First-principles data

When triclinic V2SeS3N6Cl4 [P1, triclinic] is calculated with r2SCAN+D3(BJ), the hole effective mass mh* harmonically averaged over directions is 4.232 m_0 and the VS2N3Cl2–VSe2N3Cl2 mixing energy (P-1 endmembers as reference) is -2.901 meV/atom.

When rhombohedral NaMnCl3 [R-3, rhombohedral] is calculated with HSE (remark: doubtful), the hole effective mass mh* harmonically averaged over directions is 3.779 m_0.

When orthorhombic Sr5CaAs4P2 [Amm2, orthorhombic] is calculated with BEEF-vdW (remark: doubtful: the gap is so narrow that the bands may be inverted), the hole effective mass mh* harmonically averaged over directions is 0.578 m_0.

When rhombohedral Mg2Pb3S3Se2 [R3m, rhombohedral] is calculated with AM05, the hole effective mass mh* harmonically averaged over directions is 0.244 m_0.

When triclinic Li3AgCd2Ge2Se6Te2 [P1, triclinic] is calculated with r²SCAN (remark: doubtful), the hole effective mass mh* harmonically averaged over directions is 0.485 m_0.

When YAgTeS [Cmm2] is calculated with GGA-PBEsol (remark: doubtful), the hole effective mass mh* harmonically averaged over directions is 0.448 m_0.

We ran r²SCAN on tetragonal MgGa2GeN4 [I-42m, tetragonal] and found that its hole effective mass mh* harmonically averaged over directions is 0.559 m_0.

When an atomically thin sheet of monoclinic W5S7Se3 [Cm, monoclinic] (1 layer thick) is calculated with rVV10, the hole effective mass mh* harmonically averaged over directions is 0.445 m_0.

We ran GGA-PBEsol on tetragonal CdZnSi2As4 [I-4, tetragonal] and found that its hole effective mass mh* harmonically averaged over directions is 0.151 m_0, its GH is 37.40 GPa, its E_Hill is 95.38 GPa, its elastic tensor component C11 is 106.8 GPa, its elastic tensor component C12 is 51.69 GPa and its elastic tensor component C13 is 55.04 GPa.

When monoclinic Rb2SrZn2Se4 [C2/m, monoclinic] is calculated with HLE16 (remark: doubtful), the hole effective mass mh* harmonically averaged over directions is 1.227 m_0.

When a sheet of SnGeO3 [P21/c] (1 layer) is calculated with r2SCAN+rVV10, the hole effective mass mh* harmonically averaged over directions is 0.979 m_0.

When triclinic RbCdInIBr5 [P1, triclinic] is calculated with HSE (remark: doubtful), the hole effective mass mh* harmonically averaged over directions is 2.725 m_0.

When tetragonal Y2NbVO8 [I-4m2, tetragonal] is calculated with LDA, the hole effective mass mh* harmonically averaged over directions is 7.888 m_0.

When tetragonal Cs4Sn3PbBr12 [I4/m, tetragonal] is calculated with r²SCAN, the hole effective mass mh* harmonically averaged over directions is 0.126 m_0 and the CsPbBr3–CsSnBr3 mixing energy (P4/mbm endmembers as reference) is 1.240 meV/atom.

We ran LDA on an atomically thin sheet of orthorhombic InGaSe3 [Cmc2_1, orthorhombic] (1 layer thick) and found that its hole effective mass mh* harmonically averaged over directions is 0.493 m_0.

When hexagonal Rb2NaAs [P6_3/mmc, hexagonal] is calculated with HSEsol, the hole effective mass mh* harmonically averaged over directions is 0.869 m_0.

When In8Ga4Sb5P7 [C2] is calculated with r2SCAN+rVV10, the hole effective mass mh* harmonically averaged over directions is 0.094 m_0 and the In2GaP3–In2GaSb3 mixing energy (P-4m2 endmembers as reference) is 48.45 meV/atom.

We ran PBEsol+D3 on KCuS [Pnma] (remark: doubtful) and found that its hole effective mass mh* harmonically averaged over directions is 1.100 m_0.

When monoclinic Ba4SrMg3Si4 [Pm, monoclinic] is calculated with r²SCAN (remark: doubtful: the gap is so narrow that the bands may be inverted), the hole effective mass mh* harmonically averaged over directions is 0.762 m_0.

When ZnSnO3 [R-3c] is calculated with PBEsol+U, the hole effective mass mh* harmonically averaged over directions is 1.757 m_0.

When cubic Li3BiO4 [I-43m, cubic] is calculated with GGA-PBEsol (remark: doubtful), the hole effective mass mh* harmonically averaged over directions is 2.281 m_0.

When triclinic Ge3Se2O4 [P1, triclinic] is calculated with GGA-PBEsol, the hole effective mass mh* harmonically averaged over directions is 1.581 m_0.

When monoclinic Sc3BiS6 [P2_1/m, monoclinic] is calculated with r²SCAN, the hole effective mass mh* harmonically averaged over directions is 0.762 m_0.

We ran r2SCAN+D3(BJ)-ATM on monoclinic InSbTe2S [Cm, monoclinic] (remark: doubtful: the gap is so narrow that the bands may be inverted) and found that its hole effective mass mh* harmonically averaged over directions is 0.552 m_0.